{"compound": "clean W(110)", "system": "reaction [C4H9S]* + TaCl5 → Cl* + [C4H9S]TaCl4 at a full inhibitor layer of butanethiol (bound by BuSH → C4H9S* + ½ H2; 6.1 per nm²), at a gas pressure of 10 Pa, in a 1.48 nm² simulation cell", "method": "transition-state theory on optB88-vdW//r2SCAN+rVV10", "remark": "not checked against measurements; from a constrained structure, not a true saddle; with estimated vibrations", "Ea(from adsorbed state, 400 °C) in the Arrhenius rate law [eV]": 3.96, "log10 of the surface reaction rate constant relative to the adsorbed state, k in s⁻¹, T = 400 °C": -17.6, "log10 of the reactive sticking probability at 400 °C": -29.4}
{"compound": "OH-covered m-HfO2(-111) (terminal hydroxyls: 2.3 nm⁻², bridging hydroxyls: 2.3 nm⁻²)", "system": "reaction O-[C3H9Si]* + Ru(EtCp)2 → O-Ru(EtCp)* + [C3H9Si]EtCp (Ru(EtCp)2 = bis(ethylcyclopentadienyl)ruthenium) at a full inhibitor layer of (dimethylamino)trimethylsilane (bound by SiMe3(NMe2) + H* → SiC3H9* + C2H7N; 3.1 per nm²), less one molecule per cell,, at a gas pressure of 10 Pa, in a 1.31 nm² simulation cell", "method": "transition-state theory on r2SCAN+rVV10", "remark": "not checked against measurements; from a constrained structure, not a true saddle; the reference layer relaxed to a lower form; with estimated vibrations", "log10 of the first-order pre-exponential factor for reaction of the adsorbed species in s⁻¹ at 250 °C": 13.2, "log10 of the surface reaction rate constant relative to the adsorbed state, k in s⁻¹, T = 250 °C": -30.6}
{"compound": "(101) face of α-cristobalite (SiO2) bearing 4.9 OCH3 groups per square nanometer", "system": "MoCl5 adsorbed, slab cell with a surface area of 1.63 nm²", "method": "transition-state theory on r2SCAN+rVV10", "remark": "not checked against measurements", "Arrhenius parameter Ea of molecular desorption at 250 °C [eV]": 0.71, "log10 A (s⁻¹), molecular desorption, 250 °C": 17.7, "log10 of the first-order rate constant for molecular desorption in s⁻¹ at 150 °C": 9.2, "log10 of the first-order rate constant for molecular desorption in s⁻¹ at 250 °C": 10.8, "log10 of the first-order rate constant for molecular desorption in s⁻¹ at 350 °C": 11.9, "log10 of the first-order rate constant for molecular desorption in s⁻¹ at 450 °C": 12.7}
{"compound": "clean (100)-oriented TiN surface", "system": "reaction [C3H5O]* + Ru(tmm)(CO)3 → [C3H5O]Ru(tmm)(CO)2* + CO (Ru(tmm)(CO)3 = tricarbonyl(trimethylenemethane)ruthenium) at a full inhibitor layer of acetone (bound by acetone → C3H5O* + ½ H2; 3.4 per nm²), less one molecule per cell,, slab cell with a surface area of 1.78 nm²", "method": "optB88-vdW//r2SCAN+rVV10", "remark": "not checked against measurements", "ΔE‡ relative to the separated reactants [eV]": 0.40, "Ea from the adsorbed state [eV]": 1.35, "reaction energy to the adsorbed products, relative to the separated reactants [eV]": 0.01, "E(separated products) − E(separated reactants) [eV]": 0.33}